Simulation summary

DFT (r2SCAN) gives YCo2 on AlGaN2(0001) an energy per unit interface area of -0.22 J/m2. DFT (r2SCAN) gives the interface between Yb and O-terminated diamond (100) an energy per unit interface area of -6.46 J/m2. DFT (r2SCAN) gives YSn3 on InAs(110) an energy per unit interface area of -0.05 J/m2.